DFT results

Calculations on CuCsH₂ [C2/c] (temperature: 600, bands: hse06, doping: 21) with r2SCAN's bands fitted to HSE06's (with spin-orbit coupling) yield a band gap of the bands used, in HSE06 with spin-orbit coupling, negative for an overlap of 2.32 eV.
With r2SCAN's bands fitted to HSE06's (with spin-orbit coupling), we obtain for Bi₂SrLi₄ [P6₃/mmc] (temperature: 600, bands: hse06, doping: 20) a band gap of the bands used, in HSE06 with spin-orbit coupling, negative for an overlap of 0.30 eV.
With r2SCAN's bands fitted to HSE06's (with spin-orbit coupling), we obtain for CuSrSb [P6₃/mmc] (temperature: 600, bands: hse06, doping: 20) a band gap of the bands used, in HSE06 with spin-orbit coupling, negative for an overlap of 0.23 eV.
With r2SCAN's bands fitted to HSE06's (with spin-orbit coupling), we obtain for sulvanite NbCu₃Te₄ (temperature: 600, bands: hse06, doping: 21) a band gap of the bands used, in HSE06 with spin-orbit coupling, negative for an overlap of 1.40 eV.
Calculations on sulvanite Cu3NbS4 [P-43m] (temperature: 600, bands: hse06, doping: 21) with r2SCAN's bands fitted to HSE06's (with spin-orbit coupling) yield a band gap of the bands used, in HSE06 with spin-orbit coupling, negative for an overlap of 2.59 eV.
Calculations on PbTe [P6₃/mmc] (temperature: 600, bands: hse06, doping: 20) with r2SCAN's bands fitted to HSE06's (with spin-orbit coupling) yield a band gap of the bands used, in HSE06 with spin-orbit coupling, negative for an overlap of -0.06 eV.
With r2SCAN's bands fitted to HSE06's (with spin-orbit coupling), we obtain for CuNaH₂ [I-42d] (temperature: 600, bands: hse06, doping: 21) a band gap of the bands used, in HSE06 with spin-orbit coupling, negative for an overlap of 2.69 eV.
Calculations on PdLi₂H₄ [P4₂/mnm] (temperature: 600, bands: hse06, doping: 21) with r2SCAN's bands fitted to HSE06's (with spin-orbit coupling) yield a band gap of the bands used, in HSE06 with spin-orbit coupling, negative for an overlap of 3.38 eV.